DFT results

Calculations on ZrMoSiGe (Pmmm) with DFT (PBE) yield a N(E) within ~0.2 eV of EF of 0.576 states/eV per atom and a mean Fermi velocity ⟨vF⟩ of 5.280 10⁵ m/s.
Calculations on MgCuZnO3 (P3m1) (lattice fixed to that of MgCdZnO3) with DFT (PBE) yield a N(E) within ~0.2 eV of EF of 0.538 states/eV per atom, a spin polarisation of the electronic states near the Fermi level of -63.98 % and a maximum site-projected spin moment of 0.531 Bohr magnetons.